{"formula": "Ca6GeN2Si", "sg": "Fm-3m", "xc": "PBEsol", "density of states N(E) averaged over approximately E_F ± 0.2 eV [states/eV per atom]": 0.804, "Voigt–Reuss–Hill shear modulus [GPa]": 41.31, "isotropic Young's modulus in the Voigt–Reuss–Hill (VRH) scheme [GPa]": 101.2, "elastic tensor component C11 [GPa]": 110.7, "elastic tensor component C12 [GPa]": 36.45, "elastic tensor component C44 [GPa]": 44.38}
{"formula": "B2FeNi", "sg": "Imma", "case": "(001) in-plane biaxial strain of +4.5%", "xc": "PBEsol", "density of states N(E) averaged over approximately E_F ± 0.2 eV [states/eV per atom]": 0.491, "DOS spin polarization near E_F [%]": -51.26, "maximum site-projected spin moment [Bohr magnetons]": 0.888, "energy relative to the unstrained structure [meV/atom]": 45.63, "avg. in-plane stress (+ = tension) [GPa]": 19.56}
{"formula": "C5Mo2W3", "sg": "Cm", "case": "+1.5% (100) biaxial strain, out-of-plane dimension fixed", "xc": "PBEsol", "density of states N(E) averaged over approximately E_F ± 0.2 eV [states/eV per atom]": 0.179, "energy relative to the unstrained structure [meV/atom]": 13.20, "avg. in-plane stress (+ = tension) [GPa]": 13.56}
{"formula": "LuRu3B2", "sg": "P6/mmm", "case": "+1.5% biaxial strain in the (0001) plane", "xc": "r2SCAN", "density of states N(E) averaged over approximately E_F ± 0.2 eV [states/eV per atom]": 0.620, "energy relative to the unstrained structure [meV/atom]": 7.913, "avg. in-plane stress (+ = tension) [GPa]": 6.741}
{"formula": "ThCr2Si2-type BaCo2As2", "sg": "I4/mmm", "xc": "PBE", "density of states N(E) averaged over approximately E_F ± 0.2 eV [states/eV per atom]": 0.764, "DOS spin polarization near E_F [%]": 30.72, "maximum site-projected spin moment [Bohr magnetons]": 0.487}
{"formula": "N3RuTa2", "sg": "P-62m", "xc": "PBE", "density of states N(E) averaged over approximately E_F ± 0.2 eV [states/eV per atom]": 0.429, "ħω_p (directional average) [eV]": 3.920, "intraband plasma energy for polarisation parallel to the basal plane [eV]": 3.225, "Drude plasma energy ħω_p along the c axis [eV]": 5.030, "directionally averaged resistivity–mean free path product [10⁻¹⁶ Ω m²]": 14.93, "ρλ perpendicular to the c-axis [10⁻¹⁶ Ω m²]": 19.95}
{"formula": "TcW3", "sg": "Pm-3n", "xc": "PBEsol", "density of states N(E) averaged over approximately E_F ± 0.2 eV [states/eV per atom]": 0.858}
{"formula": "Pb3Si2Sn3", "sg": "Pmm2", "case": "at 2 GPa", "xc": "LDA", "density of states N(E) averaged over approximately E_F ± 0.2 eV [states/eV per atom]": 0.177}
{"formula": "MnHg", "sg": "Pm-3m", "case": "on the lattice of MnZn", "xc": "PBEsol", "density of states N(E) averaged over approximately E_F ± 0.2 eV [states/eV per atom]": 0.752, "average electron speed at the Fermi level [10⁵ m/s]": 2.804, "DOS spin polarization near E_F [%]": -60.35, "elastic tensor component C11 [GPa]": 343.8, "elastic tensor component C12 [GPa]": 391.0, "elastic tensor component C44 [GPa]": 216.5}
{"formula": "Cu3PBi", "sg": "Pmm2", "xc": "PBE", "density of states N(E) averaged over approximately E_F ± 0.2 eV [states/eV per atom]": 0.372}
{"formula": "NiCuAl4", "sg": "Cmmm", "xc": "r2SCAN", "density of states N(E) averaged over approximately E_F ± 0.2 eV [states/eV per atom]": 0.331}
{"formula": "B2 MnNi", "xc": "PBE", "density of states N(E) averaged over approximately E_F ± 0.2 eV [states/eV per atom]": 0.713, "average electron speed at the Fermi level [10⁵ m/s]": 3.937, "DOS spin polarization near E_F [%]": -48.65, "maximum site-projected spin moment [Bohr magnetons]": 3.865}